{"formula": "cadmium telluride", "case": "In-H pair (In_{Cd}–H_{i}), charge 0, atom: Te with 3 Cd at 2.81 Å and 1 In at 3.57 Å, 2.5 Å from the defect", "xc": "PBEsol ΔSCF on r2SCAN geometries", "remark": "such values missed their lab check, which had only other elements", "Te 3d core-electron binding energy shift (ΔCEBE) relative to the pristine lattice [eV]": -0.26}